Computed values

compound	space group	theory	remark	mixing energy relative to Sn2SiSe4 and Sn2SiS4 in the Cm structure [meV per atom]
Sn2SiSeS3	Cm, No. 8	PBE0	doubtful: it includes the strain energy of another functional's geometry	-12.82